r2SCAN+rVV10 predicts that Br5 Co1 La4 (space group C2/m) has a net spin moment of 0.00 μ_B/atom.